Computed values

Ni3W (space group #59), (100) slab, spin-restricted by PBEsol → E_surf 2.73 J/m²